## ordered SrPbSi0.5Ge0.5 (Pmn21)
DFT (r2SCAN) results
average distance from Ge to its 9 nearest neighbors: 3.256 angstrom